Calculated properties

the gas-phase reaction MoH2Cp2 + C6H5OH → MoH(OC6H5)Cp2 + H2, second reactant: a molecular model of a phenolic hydroxyl; surface modeled: an oxidised carbon mask, or a resist by ωB97X-D3(BJ) → Mo-O distance (new bond, first product) 2.07 Å, BO_Mayer(Mo–O) of the new bond in product 1 0.65, Hirshfeld partial charge on the Mo atom of the first product 0.49 e, new H-H bond length (product 2) 0.76 Å, Mayer bond order (MBO) of the H–H bond formed in the second product 1.00
gaseous MoO2(NMe2)⁺, singlet, cation of: (dimethylamido)dioxomolybdenum by ωB97X-D3(BJ) → center–ligand internuclear distance R(Mo–O) 1.659 Å, distance between Mo and N 1.866 Å, N-Mo-O bond angle 107 deg, O–Mo–O valence angle 111 deg